First-principles data

Crystal & Case & Theory & Remark & Result \\
\hline
α-cristobalite SiO2(101) with 4.9 single silanols per nm² & reaction O-SiH2I* + OH → O-SiHI* + H2O (hydrogen abstraction by a radical; following O-H* + SiH2I2 → O-SiH2I* + HI; the grafted Si is bonded to one O of the surface), 1.63 nm² cell & rev-vdW-DF2//r2SCAN+rVV10 & not checked against measurements & ΔE from infinitely separated reactants to infinitely separated products -1.51 eV; net energy change from isolated reactants to isolated products at the most favorable site examined -1.57 eV; pre-desorption reaction energy E$_{rxn}$ (vs. separated reactants) -2.02 eV; desorption energy E$_{des}$ of the gaseous product 0.51 eV \\
the reaction H2O* → OH* + H* on Ru(10-15) precovered with 1.8 (Cp) per nm² & 1.69 nm² cell & r2SCAN+rVV10//rev-vdW-DF2 & not checked against measurements & reaction energy with each species adsorbed separately -1.18 eV \\
elementary step *CH$_3$CH(CH$_3$)O → *CH$_3$CHCH$_3$ + *O on the Si/Ti-terminated (131) facet of TiSi$_2$ (C54 structure, a < b < c) & - & rev-vdW-DF2 & not checked against measurements & reaction energy with each species adsorbed separately -0.91 eV \\
amorphous As2Se3 & reaction As-Se + H2 → As-H + H-Se of one molecule with one As-Se bond, at one 2.52 Å bond picked for a low product, with the attacked As bonded to 3 Se, and the leaving Se to 2 As at an angle of 87° to the bond & PBE0-D3(BJ) on r2SCAN+rVV10 geometries & the same calculation in r2SCAN+rVV10 missed its lab check on reaction energies; a learned potential made the glass & reaction energy relative to the gas-phase molecule and the pristine glass (negative = exothermic) -0.10 eV \\
reaction Ni(acac)* → Ni* + acac* on Al-terminated NiAl(100) & acac: acetylacetonate & RPBE//rev-vdW-DF2 & this method puts whole depositions too far uphill & reaction energy with each species adsorbed separately -0.31 eV \\
reaction SiH$_2$I$_2$* → SiH$_2$I* + I* on Si-terminated PtSi(011) (axes b < a < c) precovered with 15.8 Si per nm² & 1.58 nm² surface supercell & RPBE//rev-vdW-DF2 & not checked against measurements; the surface itself rearranges; the layer rearranges into a lower form than its reference; the search may have missed a lower arrangement of the layer & reaction energy with each species adsorbed separately -1.38 eV \\
Si(100)-(2×1) passivated with one H per dimer atom (two per dimer) & etch step (*Si)2SiBr2 + Br(g) → (*Si)SiBr3 + *Si• (Br• breaking the Si-Si back bond; once the site has reacted with 1 HBr), surface unit cell of 1.18 nm² & HSE06-D3(BJ)//r2SCAN+rVV10 with a ωB97M-V cluster correction & not checked against measurements; the path was followed in a higher electronic state; without the halogen atom's spin-orbit coupling & reaction energy referenced to the separated reactants -1.17 eV \\
reaction Si3H8* → SiH3SiH2* + SiH3* on Ni/Si-terminated NiSi(111) precovered with 1.9 dmap per nm² & 1.54 nm² cell, dmap: 1-dimethylamino-2-propoxide & r2SCAN+rVV10//rev-vdW-DF2 & not checked against measurements; an adsorbed state may be short-lived; it may split as it lands; the layer has a lower arrangement that the search missed & reaction energy with each species adsorbed separately -1.63 eV \\
surface reaction Al(CH$_3$)$_3$* → Al(CH$_3$)$_2$* + CH$_3$* on θ-phase CuAl$_2$(101) (Al/Cu termination) & - & RPBE//rev-vdW-DF2 & this method puts whole depositions too far uphill & reaction energy with each species adsorbed separately -0.43 eV \\
the reaction HCl* → Cl* + H* on Ir(111) precovered with 7.8 Cl per nm² & 1.03 nm² cell & RPBE//rev-vdW-DF2 & not checked against measurements; the search may have missed a lower arrangement of the layer & reaction energy with each species adsorbed separately 0.58 eV \\
H-terminated Ge(110) except at the reaction site & reaction Br* + H* → HBr(g) (recombinative desorption) at two top atoms that face each other across a trough (Ge-Br and Sn-H), surface cell area 1.36 nm² & HSE06-D3(BJ)//r2SCAN+rVV10 & not checked against measurements & net reaction energy to the desorbed, separated products 2.34 eV; energy of reaction to the adsorbed products (desorption not included) 2.06 eV; E$_{des}$ of the gaseous product 0.28 eV \\
the reaction HCHO* → HCO* + H* on Rh(111) precovered with 1.9 (Cp) per nm² & 1.57 nm² cell & rev-vdW-DF2 & not checked against measurements & reaction energy with each species adsorbed separately -0.55 eV \\
reaction Ru(acac)(CO)* → Ru(acac)* + CO* on Al/Ru-terminated RuAl(110) & acac: acetylacetonate & rev-vdW-DF2 & this method puts whole depositions too far uphill & reaction energy with each species adsorbed separately -0.03 eV \\
AlN(10$\bar{1}$0) surface with one NH$_2$ on every surface Al atom and one H on every surface N atom & etch step *Al + *NH2 + HCl(g) + H2O(g) → *Al-Cl + H2O(g) + NH3(g) (HCl turning NH2 into NH3, with H2O as the proton's relay), 0.93 nm² supercell & rev-vdW-DF2//r2SCAN+rVV10 & not checked against measurements & relative energy of the separated products (separated reactants = 0) -0.88 eV; net energy change from separated reactants to separated products at the best site located -0.98 eV; energy change on forming the adsorbed products from the separated reactants -1.72 eV; desorption energy E$_{des}$ of both gas-phase products 0.84 eV \\
SiHCl$_2$–H bond-breaking step SiH$_2$Cl$_2$* → SiHCl$_2$* + H* on Si-terminated Mo$_3$Si(110) with 3.7 PF$_3$ nm⁻² preadsorbed & 1.35 nm² surface supercell & optB88-vdW//rev-vdW-DF2 & not checked against measurements; the layer rearranges into a higher form than its reference, and a lower one may exist; an adsorbed state may be short-lived & reaction energy with each species adsorbed separately -0.23 eV \\
surface reaction Al(C$_2$H$_5$)$_2$I* → Al(C$_2$H$_5$)I* + C$_2$H$_5$* on η2 CuAl(001) (Al/Cu termination, b < c < a setting) & - & r2SCAN+rVV10//rev-vdW-DF2 & this method puts whole depositions too far uphill & reaction energy with each species adsorbed separately 0.02 eV \\